Simulation summary

Compound; Space group; System; Method; Remark; Result
lead cadmium sulfide Pb6CdS7; #139; biaxially strained by +0.5% in the (001) plane; AM05; -; calculated band gap 0.8 eV
CrPd12; Im-3; -; WC; not the ground state; net magnetic moment 0.1 μB/atom
WV2O6; P42/mnm; +1.5% uniaxial strain along [100], other dimensions held; DFT (r2SCAN); -; net magnetic moment 0.4 μB/atom
potassium cadmium titanium oxide K2CdTiO4; #82; -; DFT (PBEsol); -; mean electron effective mass 0.67 m_e